Simulation summary

Formula  Space group  System  Method  Result
AlCoFeMnSc2  P2/m  m/n superlattice, m = 2, n = 2  DFT-PBEsol  mean nearest-neighbour (NN) distance of manganese for a coordination number of 6 2.465 angstrom; mean nearest-neighbour (NN) distance of iron for a coordination number of 6 2.454 angstrom
AlCoMn2Sc2  C2/m  -  DFT-PBEsol  mean nearest-neighbour (NN) distance of manganese for a coordination number of 6 2.447 angstrom